Calculated properties

Bi2MnTe4 (manganese bismuth telluride) (space group R-3m) was studied in r2SCAN+rVV10, averaged at 300 K, where its average hole effective mass equals 0.65 m₀.